First-principles data

Task: estimate the ωB97M-V/SMD//B3LYP-D4 result for the second transition state in the aqueous cleavage of the Ga-N bond of [Ga(OH)3-NH2]⁻ (a cluster model of GaN in an alkali) by HF2⁻ (3 further explicit waters, etchant at 1 mol/L, a path on which the metal first binds the new group; at this point: Ga-N breaks) (remark: continuum solvation is poor at so high a charge).
Answer: Ga-N Wiberg bond order (bond to the leaving group) 0.11, intrinsic atomic orbital charge on the central Ga 1.34 e and intrinsic atomic orbital charge on the leaving N -0.84 e

Task: estimate the ωB97M-V/SMD//B3LYP-D4 result for the first transition state in the aqueous cleavage of the Ga-N bond of [Ga(OH)3-NH2]⁻ (a cluster model of GaN in an alkali) by HF (3 further explicit waters, etchant at 1 mol/L, a path on which the metal first binds the new group; at this point: Ga-F forms).
Answer: Ga-N Wiberg bond order (bond to the leaving group) 0.44, intrinsic atomic orbital charge on the central Ga 1.31 e, intrinsic atomic orbital charge on the leaving N -0.78 e and Ga-F Wiberg bond order (forming bond) 0.12